DFT results

Calculations on a (1 1 0) slab of AuSb in Fm-3m (10.0-Å-thick slab) with PET-MAD-S 1.6 (machine-learned potential) yield a surface energy σ of 0.58 J/m².